First-principles data

WSbBr (P-6m2) / rev-vdW-DF2 / E_f 0.28 eV per atom
La2YScO6 (P3m1) / PBE (remark: doubtful: it includes the strain energy of another functional's geometry) / E_f -3.45 eV per atom
ScGe2SbTe5 (P3m1) / r2SCAN (remark: doubtful: it includes the strain energy of another functional's geometry) / E_f -0.43 eV per atom
Pt3CoGeSi3 (Pm) / PET-OMat-S (machine-learned potential) / E_f -0.58 eV per atom
LiAgF2 (R-3m) / SevenNet-0 (machine-learned potential) / E_f -1.94 eV per atom
In5GaSb3As3 (Cm) / PET-MAD-S 1.6 (machine-learned potential) / E_f -0.28 eV per atom
MnFeCo2 (Cmm2) / PBE / E_f 0.07 eV per atom
KLiSe2 (P6_3/mmc) / PBEsol / E_f -0.83 eV per atom
Li2Ga2SiGe3O12 (P1) / MACE-MPA-0 (machine-learned potential) / E_f -2.11 eV per atom
Ru4GeSi3 (R3) / PBEsol / E_f -0.60 eV per atom
AlB3As4 (Imm2) / vdW-DF (remark: doubtful: it includes the strain energy of another functional's geometry) / E_f 0.26 eV per atom
Sc2InGaN4 (Fmmm) / WC (remark: doubtful: it includes the strain energy of another functional's geometry) / E_f -0.98 eV per atom
LiNbO3-type zinc metastannate (R3c) / PBE+D3 (remark: doubtful: it includes the strain energy of another functional's geometry) / E_f -1.63 eV per atom
GeSi11 (C222) / PET-OMat-S (machine-learned potential) / E_f 0.32 eV per atom
GeSi2N4 (I-42d) / PBE (remark: doubtful) / E_f -0.59 eV per atom
Li2BiNbSe6 (P4/m) / PET-OMat-S (machine-learned potential) / E_f -0.41 eV per atom
HfTaO4 (I4_1/a) / PBE / E_f -2.89 eV per atom
AlGa3P4 (R3m) / PBE+D3(BJ) / E_f -0.49 eV per atom
NbCo2Pt (P4/mmm) / r2SCAN / E_f -0.31 eV per atom
MgZn2O3 (C222) / AM05 / E_f -1.83 eV per atom
SnSiC2 (P3m1), P3m1 order with 38% unlike pairs / r2SCAN (remark: doubtful: it includes the strain energy of another functional's geometry) / E_f 0.35 eV per atom
Sr2HfSnS6 (P-3m1) / PBEsol / E_f -1.34 eV per atom
BaCaZr2O6 (Amm2) / PBE (remark: doubtful: it includes the strain energy of another functional's geometry) / E_f -3.34 eV per atom
AuPd2Ge (Fm-3m) / r2SCAN (remark: doubtful: it includes the strain energy of another functional's geometry) / E_f -0.18 eV per atom
AlB5N4Sb2 (P3m1) / rVV10 / E_f 0.40 eV per atom
Na2NiCl4 (I4_1/amd), spins ferromagnetic / PBE (remark: doubtful: it includes the strain energy of another functional's geometry) / E_f -1.20 eV per atom
ScHf3Al12 (P4mm) / SevenNet-l3i5 (machine-learned potential) / E_f -0.42 eV per atom
La3Ni20P6 (Fm-3m) / PBE / E_f -0.50 eV per atom
KGdF4 (Pnma) / PBE+U / E_f -3.98 eV per atom
InB4AlSb6 (Cm) / PET-OMAD-S (machine-learned potential) / E_f 0.40 eV per atom
AgHgBiS3 (Cc) / PET-OMAD-S (machine-learned potential) / E_f -0.22 eV per atom
Bi4Se3Te3 (Pm) / r2SCAN (remark: doubtful: it includes the strain energy of another functional's geometry) / E_f -0.29 eV per atom